Computed values

| compound | symmetry | case | method | remark | result | measured |
|---|---|---|---|---|---|---|
| Ti2NbC2N | I4mm | - | GGA-PBEsol | - | compression modulus 295 GPa | - |
| KNa4I5 | I4/mmm | - | r²SCAN | - | lattice parameter a 4.686 Å; c-axis length 32.78 Å; mass density 3.532 g/cm3; mean NN distance 3.212 Å; shortest nearest-neighbor distance 3.172 Å | - |
| Sc4CuC2Sb | P-6m2 | - | HISS | - | N(E) within ~0.4 eV of EF 0.419 states/eV per atom | - |
| Ta4NbN5 | Cm | - | r2SCAN-L | - | N(E) within ~0.4 eV of EF 0.060 states/eV per atom | - |
| Sc4IrPd3 | P4/mmm | neutral vacancy on the Sc sublattice (next to 8 Pd and 6 Sc), 32 atoms per supercell | r²SCAN | - | average nearest-neighbor outward relaxation at the defect site -0.014 Å; largest displacement of a host atom 0.093 Å | - |
| Hf3ZrTiSe10 | - | Cl substituting for Se (site 2 of 10) in a sheet, 1 in 20 | r²SCAN | - | lattice parameter a 3.734 Å; b-axis lattice constant 16.28 Å; geometric thickness (center to center of the outermost atoms) 3.283 Å; mean dopant-site bond length (CN = 3) 2.669 Å; change in the in-plane area per atom -0.521 % | - |
| CeTeCl | - | (001)-oriented film, ≈8 Å thick, Te → S substitution at the outermost Te sites | GGA-PBEsol | - | mean NN distance 3.019 Å; geometric thickness (center to center of the outermost atoms) 5.283 Å; nearest-neighbour distance from a substitution site to the rest of the slab 3.195 Å | - |
| BaPtIrGe2 | I-4m2 | neutral Ge vacancy, 25-atom cell, from the pure elements | r2SCAN+SOC | doubtful: it includes the strain energy of another functional's geometry | defect formation energy 1.7 eV | - |
| CsUAuTe3 | Cmcm | (110) face, 4.2 Å thick | LDA | doubtful: the gap is so narrow that the bands may be crossed or inverted | calculated bandgap energy 0.1 eV | - |
| Cd4ZnSe2Te3 | C2 | - | r2SCAN+D3(BJ) | - | calculated largest gap near EF 0.998 eV; calculated E_LUMO − E_HOMO 0.998 eV | - |
| Rb4RhO5 | I4 | Cl substituting for O (site 1 of 2), 1 in 15 | r²SCAN | doubtful: the moment doesn't fit the electron count, so bands are partly filled on this k-mesh | total magnetic moment per cell 8.142 Bohr magnetons; largest on-site spin moment 1.253 Bohr magnetons | - |
| Sc4BiTe2Se | P2/m | neutral B interstitial, 32 atoms per supercell | r²SCAN | - | largest displacement of a host atom 0.510 Å | - |
| Ga3Al2Sb5 | C2 | (100) face, 9.7 Å thick | HISS | - | calculated bandgap energy 1.1 eV | Al0.4Ga0.6Sb (alloy, F-43m): band gap = 1.16 eV (300 K, cast ingot, p-type 8.6e17 to 2.8e18 cm-3, optical) |
| ZrSnS2Te2 | Pm | isolated sheet, 5 layers thick | LDA | doubtful | WF 5.8 eV | - |
| BaHgSnS4 | Ama2 | neutral Sn on the Hg site, 28-atom supercell, referenced to the pure elements | PET-OMat-S (machine-learned potential) | - | defect formation energy -0.2 eV | - |
| Ti4AlSiC2 | P-6m2 | - | N12 | doubtful: it includes the strain energy of another functional's geometry | E_form -0.8 eV per atom | - |
| Ag2InSe2S | Cc | (010) face, 6.2 Å thick | r²SCAN | - | WF 5.9 eV | - |
| SbSeCl | P3m1 | isolated sheet, 2 layers thick | TASK | doubtful | electron affinity 3.8 eV | - |
| WRhPtNi | I-4m2 | (100) face, 7.6 Å thick | r²SCAN | - | mean NN distance 2.538 Å; film thickness measured between the outermost atomic centers 5.772 Å; shortest nearest-neighbor distance 2.501 Å | - |
| Pt7Ag6 | R-3m | - | GGA-PBEsol | - | E_form 0.1 eV per atom | - |
| WSiGe | Cmmm | - | GGA-PBEsol | - | N(E) within ~0.4 eV of EF 0.202 states/eV per atom | - |
| Y2RuCoSi2 | P-4m2 | neutral vacancy on the Ru sublattice, 24 atoms per supercell | OFR2 | - | N(E) within ~0.4 eV of EF 0.638 states/eV per atom | - |
| Al2NP | Cm | - | B3PW91 | - | calculated largest gap near EF 1.372 eV; calculated E_LUMO − E_HOMO 1.372 eV | - |
| Ca3PbH2 | Cmcm | - | HSE06 | - | calculated bandgap energy 0.5 eV | - |
| GdSiO | C2/m | neutral O self-interstitial, 24-atom supercell, referenced to the pure elements | HSE06 | doubtful: it includes the strain energy of another functional's geometry | defect formation energy -4.0 eV | - |
| TbH2O2Cl | P21/m | (010) face, 3.6 Å thick | HSE06 | not the ground state; doubtful: it includes the strain energy of another functional's geometry | γ_surf 0.1 J/m2 | - |
| A15 Cr | - | Be substitutional (12-fold site), 1 of 32 replaced | revTPSS | doubtful: it includes the strain energy of another functional's geometry | substitutional energy 0.0 eV | - |
| Rb2PtH6 | Fm-3m | (110) face, 11.9 Å thick | HSE06 | - | film thickness measured between the outermost atomic centers 11.17 Å; shortest nearest-neighbor distance 1.625 Å | - |
| Mg2SeTe | I-42d | - | HSE06 | - | modulus of rigidity (Hill average) 15.50 GPa; E_Hill 41.52 GPa; stiffness matrix element C11 55.26 GPa; stiffness matrix element C12 36.93 GPa; stiffness matrix element C13 36.96 GPa; stiffness matrix element C33 54.96 GPa | - |
| K2FeGeTe4 | I-42m | - | LDA | - | largest on-site spin moment 3.274 Bohr magnetons | - |
| La4AlGa3O12 | P-1 | - | r²SCAN | doubtful: this method may have relaxed the cell to another structure than the given one | modulus of rigidity (Hill average) 89.19 GPa; E_Hill 231.3 GPa; mixing energy relative to LaGaO3 and LaAlO3 in the Pnma structure 4.166 meV per atom | - |
| cubic double perovskite Sr2AlTaO6 | - | Sn dopant on a Ta site, 1 of 4 replaced | r²SCAN | doubtful | total magnetic moment per cell 0.330 Bohr magnetons; largest on-site spin moment 0.030 Bohr magnetons | - |